{"formula": "wurtzite AlN", "sg": "#186", "case": "As_{Al} defect, 1×10²⁰ cm⁻³ defects in the -2 charge state, As displaced from the lattice site on relaxation, without phonon–carrier scattering", "xc": "r2SCAN + T-matrix and Boltzmann transport", "remark": "this method missed its lab check on dopants that give free carriers; the defect's scattering is probably a little low", "in-plane (⊥ c) lattice thermal conductivity at 300 K [W/(m·K)]": 91.5, "lattice contribution to the thermal conductivity in the c direction at 300 K [W/(m·K)]": 95.6}
{"formula": "4H-SiC", "case": "Fe_{Si} defect, 4H polytype, charge +2, spin 1, on the hexagonal site of Si, about C3v symmetry, nucleus: C with 1 Fe at 1.91 Å and 3 Si at 1.92 to 1.93 Å, 1.91 Å from the atom with the most spin", "xc": "r2SCAN on HSE06 geometries", "remark": "may be spin-contaminated", "local spin population from Voronoi analysis [electrons]": -0.045}